## LiTeCl2 (space group R-3m)
r2SCAN+D4 results
formation energy: -1.22 eV per atom

## silver antimony telluride (AgSbTe2) (space group R-3m)
r2SCAN+rVV10 results
formation energy: -0.10 eV per atom
observed: AgSbTe2 (Fm-3m): formation enthalpy = -44.5 kJ/mol (298 K, EMF)

## ordered Ga0.75Al0.25Se (space group P3m1)
vdW-DF-cx results
formation energy: -0.59 eV per atom

## Tl4BaV2O8 (space group Cmc21)
r2SCAN+rVV10 results
formation energy: -2.10 eV per atom